First-principles data

According to r2SCAN+rVV10, the etch step (*Si)2SiBr2 + Br(g) → (*Si)SiBr3 + *Si• (Br• breaking the Si-Si back bond; once the site has reacted with 1 Br2) on Si(100)-(2×1), with one Br on each dimer atom (1.18 nm² cell) (remark: includes the strain of a crowded layer; one ligand starts as a bridge to another atom; other bonds change too; the saddle covers only part of the step) has a Si-Br separation at the saddle point (bond formed in the reaction) of 2.78 Å, a r‡(Si-Si), bond cleaved in the reaction of 2.37 Å and a lower-bound estimate of the imaginary harmonic frequency at the transition state of 172 cm-1.
According to r2SCAN+rVV10, the etch step (*Ge)(*GeH)(*Si)Si(OH) + HBr(g) → (*Ge)(*GeH)(*Si)SiBr + H2O(g) (HBr replacing OH) on (100) surface of Si0.5Ge0.5 whose dimers each carry OH on silicon and H on germanium, on alternate sides of the row (initial d(Si–O) = 1.66 Å, d(Si–Si) = 2.36 Å, d(Si–Ge) = 2.40 and 2.47 Å at the reacting Si, 1.66 Å bond cleaved, 1.22 nm² supercell) (remark: one random arrangement of the alloy) has a Si-Br distance at the transition state (a bond that the reaction forms) of 2.76 Å, a O-H distance at the transition state (a bond that the reaction forms) of 0.99 Å, a scissile Br–H bond length in the transition structure of 2.19 Å and a scissile Si–O bond length in the transition structure of 1.95 Å.